DFT results

At the r2SCAN meta-GGA level, the (101) surface plane of scheelite-type PbMoO4 shows a surface energy of 0.32 J/m².
At the r2SCAN meta-GGA level, rhombohedral Sc4Pt3Ag (R-3m) shows a bulk modulus of 133 GPa.
According to r2SCAN meta-GGA, tetragonal LuRu2P2 (I4/mmm) has a theoretical band gap of 0.00 eV.
According to r2SCAN meta-GGA, orthorhombic Ti3C2N (Immm) has a spin polarisation of the current, negative for the minority spin of 0.00 %, a lowest plasma frequency of any direction of 4.96 eV, a highest plasma frequency of any direction of 5.66 eV, a resistivity times mean free path of 12.0 10⁻¹⁶ Ω m², a resistivity times mean free path, along the best axis of 10.6 10⁻¹⁶ Ω m² and a resistivity times mean free path, along the worst axis of 13.1 10⁻¹⁶ Ω m².
At the r2SCAN meta-GGA level, hexagonal ScZnIn (P-62m) (spin-orbit: if heavy) shows a phonon-limited resistivity at 300 K along the best direction in r2SCAN, with any correction for spin-orbit coupling of 13.40 μΩ cm, a ratio of the highest to the lowest resistivity by direction in r2SCAN, with any correction for spin-orbit coupling of 4.06, a phonon-limited resistivity at 77 K by Ziman's formula in r2SCAN, with any correction for spin-orbit coupling of 4.10 μΩ cm, a rise of the phonon-limited resistivity with temperature at 300 K in r2SCAN, with any correction for spin-orbit coupling of 0.364 % per K, a Drude lifetime of the electrons at 300 K in r2SCAN, with any correction for spin-orbit coupling of 45.0 fs and a plasma energy in r2SCAN, with any correction for spin-orbit coupling of 2.01 eV.
According to r2SCAN meta-GGA, monoclinic ScNi8P2 (C2/m) has a magnetic moment of 0.00 μB per atom.
At the r2SCAN meta-GGA level, trigonal LiLuTeS (P3m1) shows a density of 5.55 g/cm³, an energy above competing phases of 42 meV/atom and a cohesive energy of 4.52 eV/atom.
At the r2SCAN meta-GGA level, trigonal La2O2Te (P-3m1) shows a static dielectric constant of 16.7.
At the r2SCAN meta-GGA level, Fe5Cu4 (I4/mmm) shows a largest atomic moment of 2.92 μB, a magnetisation of 1.54 T, a size of the spin polarisation at Fermi level of 66 % and a lead of parallel spins over the best other order of 50 meV per magnetic atom.
At the r²SCAN+rVV10 level, the (110) surface of Ag2HgGeTeS3 (Cm) shows a surface energy of 0.42 J/m².
At the G0W0@r²SCAN level, tetragonal SrNb4O6 (P4/mmm) shows a narrowing of the bands at the Fermi level by G0W0 from r2SCAN of -2 %, an occupied bandwidth by G0W0 from r2SCAN of 9.32 eV and a quasiparticle weight Z at the Fermi level by G0W0 from r2SCAN of 0.668.
According to r²SCAN+rVV10, the (110) surface plane of half-Heusler ZrPtSn has a surface energy of 2.15 J/m².
At the HSE06+D3 level, Ag2BeGeTe4 (I-4) shows a magnetic moment of 0.00 μB per atom.
According to r2SCAN meta-GGA, the (001) surface plane of tetragonal MgFeGe (P4/nmm) has a work function of 3.82 eV.
According to r2SCAN meta-GGA, the (121) surface plane of orthorhombic ZrWMo (Imma) has a surface energy of 2.91 J/m².
According to r²SCAN+D4, the (011) surface of TiAsTe (Immm) has a work function of 4.96 eV.